{"formula": "amorphous In-Ga-Zn oxide (In:Ga:Zn = 1:2:1)", "case": "In atom (bonded to 5 O and 1 H; to 5 O without the defect; 1.97 Å from the defect) at an O vacancy holding one H (charge -1; as H on metal; the missing O was bonded to 1 In, 2 Ga and 1 Zn; nearest metals Zn at 1.8 Å, In at 2.2 Å, Ga at 2.4 Å, Ga at 3.1 Å and Zn at 3.4 Å)", "xc": "r²SCAN", "remark": "not checked against measurements; a learned potential made the glass; it may ionize in a larger cell; metals trap two of the electrons, and in HSE06 such forms are almost never as stable as charge +1; without the cell's charged background, about 0.2 eV higher per unit of positive charge; with the core hole its sign may differ", "initial-state In 1s binding-energy shift (relative to its element's mean in the defect-free film) [eV]": 0.09, "initial-state In 1s binding-energy shift (relative to the same atom without the defect) [eV]": -0.20}